DFT results

| compound | space group | system | functional | distance from the Na atom to its nearest neighbour, Si (charge +1) [Å] | displacement of the Na atom from the lattice site (charge +1) [Å] | distance from the Na atom to its nearest neighbour, Ge (charge -2) [Å] | displacement of the Na atom from the lattice site (charge -2) [Å] |
|---|---|---|---|---|---|---|---|
| GeSi₃ | P4̄m2, #115 | Na_Si, ordered alloy, 2g site coordinated by 2 Si and 2 Ge, mean distance 2.38 Å | r²SCAN | 2.66 | 0.74 | 2.73 | 1.01 |